DFT results

With r²SCAN+rVV10, we obtain for one H2 molecule in amorphous InGaZnO4 (at one cell's bottleneck, in a ring of 2 Ga, 1 In, 1 Zn and 4 O atoms, centred 1.75 Å from the nearest atom of the undisturbed glass, closest contact H to O 1.88 Å, at the transition state) (remark: a learned potential made the glass; for the intact gas, which may also react with the glass; a lower path may be missing) a net molecular charge (Bader) of -0.02 e, a bond distance within the molecule of 0.754 Å, a max. glass-atom displacement of 0.36 Å and an energy cost of deforming the glass of 0.41 eV. Calculations on a Cl atom (bonded to Al; accepting an H bond from O; one of 3 alike) of intact adsorbed AlCl3 on hydroxyl-terminated MgO(111) with 13.1 bridging OH groups per square nanometer (surface coverage 1.09 nm⁻²) with r²SCAN on r²SCAN+rVV10 geometries yield a ground-state q_Bader(Cl) of -0.81 e, a Bader charge on Cl in the core-hole state, including the charge of the hole of 0.00 e and a Bader electrons gained by the adsorbate upon core-hole creation (overestimates the charge transfer) of 0.14. Calculations on the reaction HfI4 → HfI3* + I* at a full inhibitor layer of pyridine (bound by pyridine → pyridine*; 2.5 per nm²), less one molecule per cell, on clean Ru(0001) surface (lateral cell area 1.57 nm², under 10 Pa of gas) with transition-state theory on r²SCAN+rVV10 (remark: not checked against measurements; other bonds change too; the inhibitors move aside, over an unknown barrier; the product can fall back, so it assumes a further step that takes 1 s; with estimated vibrations) yield a log10(r_net / s⁻¹) per site at 150 °C, competing reactions neglected of -0.7, a log10(r_net / s⁻¹) per site at 250 °C, competing reactions neglected of -0.4 and a log10(r_net / s⁻¹) per site at 350 °C, competing reactions neglected of -0.3. With PBEsol, we obtain for B atoms randomly occupying interstitial sites in Rh [Fm3̄m, No. 225] (N_defects/N_sites = 2.9/100) a d_min(B–B) of 2.81 Å, a smallest separation between any boron atom and its nearest rhodium neighbour of 1.97 Å and a d_min(Rh–Rh) of 2.55 Å.